First-principles data

| crystal | space group | theory | magnetic moment [μB per atom] |
|---|---|---|---|
| Rh6HfSi4 | P-6m2 | DFT (r2SCAN) | 0.00 |
| AlLa3O6 | Cmc2_1 | DFT (r2SCAN) | 0.00 |
| Hf2Ir2GeSe | P-4m2 | r²SCAN+rVV10 | 0.00 |
| KCN2H | Cm | DFT (r2SCAN) | 0.00 |
| Ba2LaP2 | P-3m1 | optB86b-vdW | 0.00 |
| UO2Br2 | Cmmm | r²SCAN+rVV10 | 0.00 |
| YLaCCl2 | P3m1 | HSE06+D3 | 0.00 |
| Cd2CSe2Br4 | P2/m | r²SCAN+rVV10 | 0.00 |
| KI2Cl | P2/m | r²SCAN+rVV10 | 0.00 |
| GaCuCa | Imm2 | DFT (r2SCAN) | 0.00 |
| Mn2TaB4 | Immm | DFT (r2SCAN) | 0.66 |
| SnHg3F6 | C2/m | r²SCAN+rVV10 | 0.00 |
| GaSeBr | P3m1 | HSE06+D3 | 0.00 |
| WTaLiO6 | P4_2nm | DFT (r2SCAN) | 0.00 |
| GaZn2LiO4 | Pc | DFT (r2SCAN) | 0.00 |
| Th2BeO5 | Cm | hybrid DFT (HSE06) | 0.00 |
| PaPt5Si | P4/mmm | DFT-PBEsol | 0.00 |
| N2O5 | C2/c | r²SCAN+rVV10 | 0.00 |
| TaHgS2 | P-6m2 | vdW-DF-cx | 0.00 |
| BiTaO4 | P2/c | hybrid DFT (HSE06) | 0.00 |
| ThAuCuTe3 | Cmcm | r²SCAN+rVV10 | 0.00 |
| BiLaSr2O6 | P2_1/c | DFT (r2SCAN) | 0.00 |
| CdKP | P6_3/mmc | DFT (r2SCAN) | 0.00 |
| ZrCl | R-3m | vdW-DF3-opt2 | 0.00 |